[the study of adsorption in HSE06+D4 (starting from r²SCAN's structures)] Pd6 Se1 (Pnma, No. 62), (1 0 0) surface plane (remark: on one of two sides that nearly tie): HSE06-D4 adsorption energy of CH₃ = 0.37 eV, ΔΔE_ads(C − CH₃) with the D4-corrected HSE06 hybrid functional = 0.24 eV